First-principles data

Compound; Symmetry; System; Theory; Result
YPd5Se; P4/mmm; +1.5% uniaxial strain along [001]; hybrid DFT (HSE06); mean density of states in a window of roughly ±0.2 eV centred on EF 0.348 states/eV per atom
La3SnN2; I4/mmm, No. 139; -; revTPSS; mean density of states in a window of roughly ±0.2 eV centred on EF 0.573 states/eV per atom
Cu2Co3In3; P-62m, No. 189; -; DFT (r2SCAN); "mean density of states in a window of roughly ±0.2 eV centred on EF 0.420 states/eV per atom; spin polarization around the Fermi energy -3.73 %; largest on-site spin moment 1.665 μ_B"
Zr3CoPd2Ge3; Amm2; on the lattice of Ti3CoPd2Ge3; DFT (PBEsol); mean density of states in a window of roughly ±0.2 eV centred on EF 0.652 states/eV per atom
Cu3AsSe4; P-43m, No. 215; -3% uniaxial strain along [001]; HSEsol; mean density of states in a window of roughly ±0.2 eV centred on EF 0.167 states/eV per atom
WMo; Cmm2, No. 35; +2% biaxial strain in the (001) plane; DFT (PBEsol); "mean density of states in a window of roughly ±0.2 eV centred on EF 0.571 states/eV per atom; energy relative to the unstrained structure 17.31 meV per atom; average in-plane stress (σxx + σyy)/2 (tensile > 0) 8.863 GPa"
Al4BN4P; R3m; -; vdW-DF; mean density of states in a window of roughly ±0.2 eV centred on EF 0.138 states/eV per atom
MgZrPd2; Cmmm, No. 65; +1.5% biaxial strain in the (100) plane; DFT (r2SCAN); "mean density of states in a window of roughly ±0.2 eV centred on EF 0.630 states/eV per atom; energy relative to the unstrained structure 3.366 meV per atom; average in-plane stress (σxx + σyy)/2 (tensile > 0) 1.918 GPa"
FeCr2SnO6; R3, No. 146; -; DFT (PBEsol); "mean density of states in a window of roughly ±0.2 eV centred on EF 0.503 states/eV per atom; spin polarization around the Fermi energy 98.99 %; largest on-site spin moment 3.507 μ_B"
La4Ru4AlGa; C2, No. 5; +2.4% biaxial strain in the (100) plane; AM05; mean density of states in a window of roughly ±0.2 eV centred on EF 0.489 states/eV per atom
Nb6W; R-3, No. 148; -; DFT (r2SCAN); mean density of states in a window of roughly ±0.2 eV centred on EF 1.165 states/eV per atom
Ba4RhAu; C2/m, No. 12; -; DFT (LDA); mean density of states in a window of roughly ±0.2 eV centred on EF 0.411 states/eV per atom